Computed values

DFT-LDA run on Ta4TiN5 (P-6m2) finished: ΔEf = -1.63 eV atom⁻¹
rVV10 run on TiSn3Se8 (P2/m), +1.2% uniaxial strain along [100] finished: average volume per atom = 26.1 A^3/atom
DFT (PBEsol) run on ordered Ga0.4Sc0.4Al0.2N (R3m), at a pressure of 12 GPa finished: calculated band gap Eg = 0.66 eV
r2SCAN meta-GGA run on Te4V (P4/mcc), in the TaTe4 lattice finished: mean density of states in a window of roughly ±0.2 eV centred on EF = 0.402 states/eV per atom
HSE06 hybrid DFT run on PdZr2 (Fmmm) finished: mean density of states in a window of roughly ±0.4 eV centred on EF = 0.547 states/eV per atom
r2SCAN meta-GGA run on AsIr2LaSi (I4mm) finished: room-temperature resistivity = 35.2 uOhm cm
PET-OMat-S (machine-learned potential) run on Pr2Zn2Al4SiGe (Amm2) finished: frequency of the lowest Γ-point optical mode (negative values denote imaginary frequencies) = 79.80 cm⁻¹
HSE06 hybrid DFT run on AgCl4Cu3 (I-42m), (001)-plane biaxial strain: +1.6%, cell clamped out of plane finished: calculated band gap Eg = 2.16 eV